{"compound": "chlorinated monoclinic HfO2(-111), with 2.3 terminal Cl and 6.9 bridging Cl per nm²", "system": "surface Hf atom (bonded to 4 O and 3 Cl, and to F of the adsorbate; 2.0 Å below the adsorbate-free surface's top heavy atom) beside reacted HF (split into F (on Hf) and H (on Cl)), coverage 0.76 per nm²", "method": "PBEsol ΔSCF on r2SCAN+rVV10 geometries", "remark": "its lab check passed, but had no case like this; other products may be lower; less sure for a transition metal in a compound", "core-level Hf 4f7/2 binding-energy shift (relative to the substrate's own line) [eV]": 0.36}